Calculations on TiMoS3Te [No. 156] with rVV10 yield a magnetic moment of 0.0 μB/atom.
Calculations on CaAg4Sb2 [R-3m] with DFT-r2SCAN (remark: without LO-TO splitting) yield a highest zone-center phonon of 161 cm-1.
When ZrSSe (P-3m1) is measured, the band gap is 1.46 eV (single crystal, n-type, approximate). Calculations on ZrSSe [No. 11] ((100) plane strained biaxially by +1.5%, remaining dimensions unchanged) with DD-r2SCANH (remark: doubtful: the step to a band edge, which was taken from another method's bands, may not hold here) yield a calculated band gap of 1.7 eV.
Calculations on Al3BSbAs3 [No. 38] with DFT-r2SCAN yield a hole mass (harmonic mean over directions) of 0.239 m_e, a highest zone-centre vibration of the computed cell of 541.6 cm⁻¹ and an energy of mixing from Al3BSb4 and Al3BAs4 in the Amm2 structure of -48.44 meV/atom.